## K₃TbCl₆ (P2₁/c, #14)
HSE06 results
HSE06 differential Raman cross section per unit volume of the most intense peak above 50 cm⁻¹: 15.1 10⁻⁹ per cm and steradian
total Raman scattering efficiency above 50 cm⁻¹ (HSE06, LO modes excluded): 80.2 10⁻⁹ per cm and steradian
HSE06 area fraction of the strongest peak in the Raman spectrum: 19 %
ω_max(Γ) in HSE06 without LO-TO splitting: 262 cm^-1

## FeS₂O₆ (iron(II) dithionate) (P1̄, #2)
HSE06 results
HSE06 differential Raman cross section per unit volume of the most intense peak above 50 cm⁻¹: 73.0 10⁻⁹ per cm and steradian
total Raman scattering efficiency above 50 cm⁻¹ (HSE06, LO modes excluded): 377.2 10⁻⁹ per cm and steradian
HSE06 area fraction of the strongest peak in the Raman spectrum: 19 %
ω_max(Γ) in HSE06 without LO-TO splitting: 1261 cm^-1

## ScIn₃S₆ (R3, #146)
HSE06 results
HSE06 differential Raman cross section per unit volume of the most intense peak above 50 cm⁻¹: 388.7 10⁻⁹ per cm and steradian
total Raman scattering efficiency above 50 cm⁻¹ (HSE06, LO modes excluded): 2025.4 10⁻⁹ per cm and steradian
HSE06 area fraction of the strongest peak in the Raman spectrum: 19 %
ω_max(Γ) in HSE06 without LO-TO splitting: 340 cm^-1